crystal  space group  theory  volume [Å³ per atom]
TiHfSbSe₆  C2/m  r2SCAN+rVV10  25.4